1. AgGeTeO6 in C2/c: DFT-HSE06 theoretical band gap 2.08 eV
2. YAgF4 in Pnma: DFT-HSE06 theoretical band gap 4.39 eV
3. Tb2Si2O7 in P-1: DFT-HSE06 (remark: 4f levels left out) theoretical band gap 6.45 eV
4. Ni5Ba6O15 in R32: DFT-HSE06 theoretical band gap 2.50 eV
5. SrPtS2O8 in C2/m: DFT-r2SCAN theoretical band gap 2.30 eV
6. Y6C2OSe3 in C2/m: DFT-HSE06 theoretical band gap 0.00 eV
7. Ba2Li2SbP in P-6m2: DFT-HSE06 theoretical band gap 1.33 eV
8. Cu3SiS4 in Pmn2_1: DFT-HSE06 theoretical band gap 0.00 eV